Simulation summary

formula, space group, system, functional, cell parameter a [Å], c-axis length [Å], density ρ [g/cc], mean NN distance [Å], shortest Ru–neighbor distance in the first coordination shell [Å], distance from ruthenium to the furthest atom in its first coordination sphere [Å]
tetragonal Al5 Co2 Ni2 Ru1, P4mm, under uniaxial strain of -1.5% in the [001] direction, DFT (PBEsol), 2.924, 13.81, 6.626, 2.476, 2.510, 2.528